DFT results

crystal & space group & system & method & remark & smallest-magnitude ¹¹B A-tensor principal component [MHz] & intermediate-magnitude principal value of the ¹¹B hyperfine tensor [MHz] & principal ¹¹B hyperfine coupling constant with the largest absolute value [MHz] & core spin-polarisation contribution to the ¹¹B Fermi contact term [MHz] \\
\hline
cubic boron nitride & F$\bar{4}$3m, no. 216 & manganese dopant on a boron site, charge 0, spin 2, about D2d symmetry, nucleus: B with 4 N at 1.54 to 1.58 Å, 2.6 Å from the atom with the most spin, mean of 8 alike & HSE & the ground state is unsure; in a test radical the isotropic part was over 25% off the all-electron value & 2.00 & 2.24 & 6.24 & -0.13 \\